First-principles data

## 4H-SiC in P63mc, Fe on C's site, 4H polytype, quasi-cubic (k) C site, neutral, Fe relaxed off the site, like an interstitial beside a vacancy, averaged over directions
PBEsol (partly with r2SCAN force constants) + T-matrix and Boltzmann transport results
remark: the same calculation in r2SCAN missed its lab check; from a small supercell, whose images affect the defect strongly
critical defect concentration for a 10% drop in κ_L at 300 K: 1.7e+18 cm⁻³
critical defect concentration for a 50% drop in κ_L at 300 K: 3.1e+19 cm⁻³